Relaxed structures from a DFT study of N on O's site next to Zn on In's site in In2O3 (Ia-3); on the In site with 6 O at a mean 2.19 Å

They can include metastable forms, forms that only their symmetry keeps from distorting, and reference structures, such as a clean host or a free molecule. Many lattices were held, and may come from another functional. Learned potentials proposed many of the starting structures, and made any amorphous part.

A supercell with the defect (63 In, 1 N, 95 O and 1 Zn atoms, charge +2, net moment 2 μB), relaxed in HSE06:
160
Lattice="0 -10.157 -10.157 0 -10.157 10.157 -10.157 0 10.157" pbc="T T T"
In -2.201 -10.156 -7.626
In -0.01 -7.633 -7.256
O -0.965 -11.584 -6.426
O -1.431 -8.804 -6.06
In -2.549 -12.341 -5.073
In -5.078 -10.151 -5.072
In -0.017 -10.141 -5.08
In -0.002 -5.074 -5.064
O -3.651 -8.814 -4.105
O -1.454 -13.93 -4.044
O -4.108 -11.574 -3.722
O -1.344 -11.125 -3.703
O -0.976 -6.509 -3.746
Zn -0.02 -12.721 -3.402
In -2.253 -15.306 -2.622
In -2.865 -10.163 -2.548
In -2.197 -5.082 -2.539
In -5.07 -12.683 -2.197
In -0.019 -7.636 -2.209
O -3.551 -14.207 -1.385
O -6.429 -11.133 -1.415
O -1.329 -9.22 -1.391
N -0.359 -13.091 -1.251
O -4.102 -8.738 -1.347
O -0.97 -3.672 -1.336
O -1.407 -16.438 -0.992
O -3.675 -11.477 -0.954
O -1.419 -6.443 -0.981
In -0.002 -20.303 -0.002
In -5.061 -15.249 0.001
In -7.611 -12.357 0.002
In -5.102 -10.14 0.002
In -2.57 -7.952 -0.006
In -5.06 -5.102 0
In -0.003 -5.099 -0.001
In -2.548 -2.885 0.001
In -2.653 -12.943 0.132
In -0.044 -10.053 0.128
O -3.635 -16.566 0.958
O -1.428 -11.462 1.022
O -6.508 -8.822 0.978
O -3.655 -6.421 0.977
O -1.436 -1.332 0.953
O -0.979 -18.873 1.33
O -1.35 -14.233 1.315
O -4.136 -13.825 1.377
O -6.049 -11.585 1.356
O -8.821 -11.131 1.417
O -3.746 -9.188 1.429
O -1.015 -8.681 1.385
O -6.417 -6.055 1.429
O -1.341 -4.111 1.418
O -4.114 -3.657 1.354
In -5.082 -7.623 2.2
In -0.003 -2.543 2.183
In -2.885 -15.237 2.548
In -7.286 -10.169 2.542
In -2.879 -5.075 2.54
In -2.23 -10.132 2.591
In -5.111 -12.701 2.918
In -5.049 -2.542 2.921
O -1.334 -16.18 3.633
O -4.103 -16.657 3.729
O -6.428 -14.276 3.668
O -9.197 -13.814 3.73
O -0.979 -11.585 3.747
O -3.749 -11.142 3.672
O -8.818 -9.195 3.67
O -6.054 -8.744 3.734
O -4.111 -6.499 3.732
O -1.346 -6.052 3.665
O -6.417 -4.099 3.67
O -3.732 -0.962 3.667
O -3.658 -13.895 4.112
O -6.529 -11.502 4.134
O -1.416 -8.823 4.122
O -8.747 -6.422 4.12
O -3.641 -3.741 4.129
In -2.547 -17.426 5.075
In -5.082 -15.247 5.084
In -7.62 -13.057 5.09
In -2.546 -12.362 5.101
In -5.075 -10.162 5.073
In -0.002 -10.168 5.095
In -7.61 -7.95 5.055
In -2.557 -7.298 5.052
In -5.094 -5.083 5.068
In -7.614 -2.879 5.101
O -6.504 -16.584 6.049
O -3.658 -8.821 6.047
O -6.508 -6.425 6.046
O -1.418 -13.893 6.059
O -8.733 -11.495 6.147
O -8.822 -14.289 6.449
O -6.056 -13.823 6.436
O -4.127 -11.578 6.437
O -9.173 -8.719 6.414
O -0.99 -6.533 6.408
O -6.033 -3.666 6.436
O -6.422 -19.349 6.502
O -3.737 -16.205 6.5
O -1.354 -11.127 6.521
O -6.392 -9.177 6.488
O -3.776 -6.072 6.484
O -8.806 -4.113 6.521
In -5.078 -17.777 7.27
In -0.003 -12.699 7.291
In -5.083 -7.622 7.266
In -7.914 -10.104 7.543
In -7.291 -15.238 7.604
In -2.893 -10.151 7.622
In -7.268 -5.09 7.621
In -10.141 -17.763 7.947
In -5.092 -12.712 7.963
O -3.732 -14.264 8.741
O -1.36 -9.12 8.735
O -8.8 -6.12 8.734
O -6.059 -16.661 8.809
O -8.827 -16.18 8.758
O -6.603 -11.188 8.782
O -4.125 -8.737 8.814
O -6.033 -6.5 8.814
O -9.191 -1.413 8.821
O -9.674 -12.169 9.045
O -8.743 -18.955 9.177
O -6.486 -13.92 9.204
O -3.725 -11.498 9.189
O -8.749 -8.956 9.172
O -6.433 -3.741 9.189
In -7.593 -17.446 10.153
In -5.094 -10.141 10.159
In -2.54 -7.943 10.153
In -7.615 -7.294 10.154
In -10.105 -15.323 10.261
In -7.484 -12.451 10.31
O -6.518 -8.825 11.117
O -8.724 -3.752 11.108
O -8.721 -13.926 11.18
O -9.154 -16.703 11.533
O -6.006 -11.562 11.543
O -8.796 -11.152 11.494
O -9.178 -6.526 11.487
O -3.744 -9.173 11.574
O -6.41 -6.061 11.573
In -10.154 -12.694 12.38
In -5.078 -7.618 12.356
In -7.935 -15.267 12.746
In -7.267 -10.153 12.711
In -7.957 -5.081 12.686
In -10.149 -7.608 13.061
O -8.825 -9.213 13.796
O -9.184 -13.813 13.904
O -6.052 -8.736 13.889
O -6.501 -11.502 14.272
O -8.726 -6.437 14.251
In -7.613 -7.971 15.235
In -10.148 -5.11 15.226
O -8.742 -11.505 16.216
O -9.182 -8.733 16.57
In -7.963 -10.159 17.775
